| Compound | Symmetry | Theory | Result |
|---|---|---|---|
| Sc2Ta3Hg2C4 | P-3m1 | DFT (r2SCAN) | V/N 14.2 Å3/atom |
| Y5Rh2Bi | I4/mcm | DFT (r2SCAN) | average formation energy E_f for a vacancy set 1.00 eV |
| Cs5Na13B6O18 | No. 1 | DFT (r2SCAN) | V/N 14.2 Å3/atom |
| Cs8Mo3O12(AsO4) | P21 | r²SCAN+U | E_form -2.07 eV per atom |